compound  space group  method  result
orthorhombic Ge₅Si₉  Imm2, No. 44  PBEsol  a-axis lattice constant 3.898 Å; b lattice parameter 3.900 Å; lattice constant c 38.58 Å; density 3.488 g/cm3; average nearest-neighbour interatomic distance 2.380 Å
orthorhombic GeSc₂Se₂Te₂  Imm2, No. 44  PBE  a-axis lattice constant 5.659 Å; b lattice parameter 5.809 Å; lattice constant c 11.38 Å; density 5.110 g/cm3; average nearest-neighbour interatomic distance 2.719 Å; smallest first-neighbour distance of tellurium 2.850 Å